{"formula": "amorphous InGaZnO4 of low density (4.75 g/cm³)", "case": "H atom (neighbours In at 1.85 Å (which has 4 O); nearest O at 2.55 and 2.62 Å) with the most spin in its sphere at interstitial H (charge 0; as H on metal; nearest metals In at 1.8 Å, Ga at 3.0 Å, Ga at 3.6 Å, Zn at 3.6 Å and Zn at 4.3 Å)", "xc": "LAK on r²SCAN geometries", "remark": "a learned potential made the glass; the structure isn't a minimum in HSE06; this form is never the stable one in HSE06", "s contribution to the local spin moment in the PAW sphere [electrons]": 0.226}